{"compound": "LiNi8Ga3O16 (lithium nickel gallium oxide)", "space_group": "C2, #5", "method": "r²SCAN", "shear elastic modulus [GPa]": 63, "E [GPa]": 169}
{"compound": "Zr4C3S", "space_group": "P6_3/mmc, #194", "method": "r²SCAN", "shear elastic modulus [GPa]": 137, "E [GPa]": 333}